Calculations on CHCHCHC* dissociation to CHCHCH* and C* over Si-terminated tetragonal MoSi₂ (112) with rev-vdW-DF2 (remark: this method missed its lab check) yield an activation barrier from the adsorbed reactant of 1.88 eV. With RPBE//rev-vdW-DF2, we obtain for the reaction SiCl2F2* → SiCl2F* + F* on Ni/Si-terminated NiSi(111) (remark: the saddle is mainly another motion than the bond's breaking; the reactant is unbound in this method, so this means little) an activation barrier from the adsorbed reactant of 0.89 eV. With rev-vdW-DF2, we obtain for the decomposition of surface-bound BH₃ to surface-bound BH₂ and H on Mo(110) with 2.9 coadsorbed (CH₃)₃CN per nm² (simulation cell of 1.75 nm² in the surface plane) (remark: this method missed its lab check on clean surfaces' barriers; the barrier may be too high, as the path starts above the reactants' lowest state) an activation barrier from the adsorbed reactant of 0.43 eV and a reverse activation barrier from the separately adsorbed products of 0.68 eV. Calculations on the reaction CoCp(CO)2* → Co(cyclo[CCHCHCHCH])(CO)2* + H* on Co(0001) with r2SCAN+rVV10//rev-vdW-DF2 (remark: the same calculation in rev-vdW-DF2 missed its lab check; its magnetic state may differ from rev-vdW-DF2's; a lower path, on which other bonds change too, may exist) yield an activation barrier from the adsorbed reactant of 0.93 eV and an energy of the transition state relative to the gas-phase reactant of -1.78 eV. Calculations on Ta(CH₃NCH₂)* dissociation to Ta* + CH₃NCH₂* over Si-terminated TaSi₂(101̄2) with optB88-vdW//rev-vdW-DF2 (remark: the same calculation in rev-vdW-DF2 missed its lab check) yield an activation barrier from the adsorbed reactant of 1.77 eV. Calculations on the decomposition step of surface-bound cyclic C(C)CHCHCHCH to cyclic C(C)CCHCHCH plus adsorbed H on Ir(211) with RPBE//rev-vdW-DF2 yield an activation barrier from the adsorbed reactant of 0.92 eV. With optB88-vdW//rev-vdW-DF2, we obtain for the surface reaction H₂(ad) → 2 H(ad) on Ru(101̄5) with coadsorbed C₂H₅ (5.9 nm⁻²) (simulation cell of 1.35 nm² in the surface plane) (remark: the same calculation in rev-vdW-DF2 missed its lab check on clean surfaces' barriers; the layer rearranges into a lower form than its reference; it may split as it lands; the barrier may be too high, as the path starts above the reactants' lowest state; counts from the reactant's rearranged layer; the top may be too high, as its layer is in a higher form than the reactant's; the search may have missed a lower arrangement of the layer) an activation barrier from the adsorbed reactant of 0.56 eV. With rev-vdW-DF2, we obtain for *RhF₄ → *RhF₃ + *F on the Al/Rh-terminated RhAl(110) facet (remark: this method missed its lab check; further bonds break past the saddle; the top lies below the separated reactants or products) an activation barrier from the adsorbed reactant of 0.43 eV. Calculations on the surface reaction CH₃NH₂_ads → CH₃_ads + NH₂_ads over W(110) with optB88-vdW//rev-vdW-DF2 (remark: the same calculation in rev-vdW-DF2 missed its lab check; only an estimate, as no saddle converged) yield an activation barrier from the adsorbed reactant of 1.23 eV and an energy of the transition state relative to the gas-phase reactant of -0.17 eV. Calculations on the reaction Ti(N(CH3)2)2(C2H4)Cl* → Ti(N(CH3)2)2Cl* + C2H4* on Al-terminated γ-TiAl(110) with rev-vdW-DF2 (remark: this method missed its lab check; the program warned about an electronic state) yield an activation barrier from the adsorbed reactant of 0.59 eV. Calculations on the reaction AlH2(acac)* → AlH(acac)* + H* on Al/Co-terminated CoAl(110) (acac: acetylacetonate) with optB88-vdW//rev-vdW-DF2 (remark: the same calculation in rev-vdW-DF2 missed its lab check) yield an activation barrier from the adsorbed reactant of 0.03 eV and an energy of the transition state relative to the gas-phase reactant of -3.34 eV. With r2SCAN+rVV10//rev-vdW-DF2, we obtain for the decomposition step of surface-bound cyclic C(C)CHCHCHCH to cyclic C(C)CCHCHCH plus adsorbed H on Rh(111) (remark: the same calculation in rev-vdW-DF2 missed its lab check; the slab's lower magnetic state isn't used) an activation barrier from the adsorbed reactant of 1.19 eV. Calculations on decomposition of adsorbed Ti(HBr)(NH)Br to adsorbed Ti(NH)Br and adsorbed HBr on N/Ti-terminated TiN(100) with optB88-vdW//rev-vdW-DF2 (remark: the same calculation in rev-vdW-DF2 missed its lab check; freeing the products takes more than this barrier; a reactant or product has no intact minimum) yield an activation barrier from the adsorbed reactant of 0.14 eV. Calculations on *Hf(NH₂)Br → *Hf(NH)Br + *H on the Hf/N-terminated HfN(100) facet with r2SCAN+rVV10//rev-vdW-DF2 (remark: the same calculation in rev-vdW-DF2 missed its lab check; the program warned about an electronic state; the barrier may be too low, as DFT didn't follow the whole path) yield an activation barrier from the adsorbed reactant of 0.81 eV. With RPBE//rev-vdW-DF2, we obtain for the reaction CHCHCHC* → CHCHCC* + H* on Al/Ir-terminated IrAl(110) an activation barrier from the adsorbed reactant of 1.33 eV. Calculations on the reaction Ru(acac)2* → Ru(CH3C(O)CC(CH3)O)(acac)* + H* on Al-terminated RuAl(100) (acac: acetylacetonate) with optB88-vdW//rev-vdW-DF2 (remark: the same calculation in rev-vdW-DF2 missed its lab check; the barrier may be too low, as DFT didn't follow the whole path) yield an activation barrier from the adsorbed reactant of 2.06 eV. With rev-vdW-DF2, we obtain for the reaction Cu(cyclo[CCH2CH2CHCHCH2CH2CH])(hfac)* → Cu(hfac)* + cyclo[CCH2CH2CHCHCH2CH2CH]* on Al-terminated θ-CuAl2(001) (hfac: hexafluoroacetylacetonate) (remark: this method missed its lab check; the surface itself rearranges; the saddle has no imaginary mode on a rigid slab) an activation barrier from the adsorbed reactant of 1.08 eV. With RPBE//rev-vdW-DF2, we obtain for CH₂N(a) → CH₂(a) + N(a) on the Cu(111) facet an activation barrier from the adsorbed reactant of 2.43 eV. With RPBE//rev-vdW-DF2, we obtain for the NH₃* → NH₂* + H* step on the Si-terminated IrSi(011) slab (axes b < a < c) an activation barrier from the adsorbed reactant of 0.81 eV and an energy of the transition state relative to the gas-phase reactant of -0.02 eV. Calculations on H atom transfer from adsorbed SiH₃ to the Si-terminated Mo₃Si(110) surface, leaving SiH₂* with RPBE//rev-vdW-DF2 (remark: the top lies below the separated reactants or products) yield an activation barrier from the adsorbed reactant of 0.10 eV. With rev-vdW-DF2, we obtain for the reaction Rh(Me-amd)(CO)* → Rh(Me-amd)* + CO* on Si-terminated MnP-type RhSi(011) (axes b < a < c) (Me-amd: N,N'-dimethylacetamidinate) (remark: this method missed its lab check) an activation barrier from the adsorbed reactant of 1.22 eV. With rev-vdW-DF2, we obtain for Si₃H₈* → SiH₃SiH₂* + SiH₃* on Si-terminated CoSi₂(111) (remark: this method missed its lab check; an adsorbed state has a lower form, perhaps behind a barrier) an activation barrier from the adsorbed reactant of 0.76 eV. With RPBE//rev-vdW-DF2, we obtain for SiBr₂CH₃* → SiBrCH₃* + Br* on Si-terminated TiSi(210) (b < c < a) an activation barrier from the adsorbed reactant of 0.08 eV. With RPBE//rev-vdW-DF2, we obtain for the surface reaction MoNI₃(ads) → MoI₃(ads) + N(ads) on the Mo/N termination of β-Mo₂N(001) (remark: the program warned about an electronic state; the barrier may be far too high, as the path may not begin at the reactant's lowest pose; only an estimate, as no saddle converged) an activation barrier from the adsorbed reactant of 1.12 eV.